| Crystal | Case | Functional | Remark | Mean high-frequency relative permittivity |
|---|---|---|---|---|
| Mg-W co-doped m-HfO2 (P21/c), 6.25 cat% Mg and 6.25 cat% W | stress-free, one quasi-random Hf28Mg2W2O64 cell | HSE06 | not checked against measurements | 4.33 |
| polar orthorhombic (Pca21) Hf0.5Zr0.5O2 with Al on 3.12% of the cation sites and H on 1.56% of the anion sites | stress-free, one quasi-random Zr16Hf15AlO63H cell | HSE06 | not checked against measurements | 4.54 |